HSE06 gives SrPdP (space group Pmc2₁, #26) a calculated E_gap of 0.57 eV.
HSE06 predicts that Tl2GeIBr3 (space group I4mm) has a calculated E_gap of 1.45 eV.
r2SCAN+rVV10 predicts that Tm2SiI2 (space group R-3m) (remark: 4f levels left out) has a calculated E_gap of 0.20 eV.
HSE06 predicts that InAl2CrSe6 (space group C2/c) has a calculated E_gap of 1.58 eV.
HSE06 gives MoFeSi (space group F4̄3m, #216) a calculated E_gap of 0.31 eV.
HSE06 gives Cs2U3ReO12 (space group R-3m) a calculated E_gap of 2.35 eV.
HSE06 predicts that Fr₂NaBiBr₆ (space group Fm3̄m, #225) has a calculated E_gap of 3.86 eV.
r2SCAN predicts that Y2MgAg6 (space group C2/m) has a calculated E_gap of 0.00 eV.